Simulation summary

KIrTe2 in P-3m1 / DFT (r2SCAN) / formation energy per atom: -0.67 eV atom⁻¹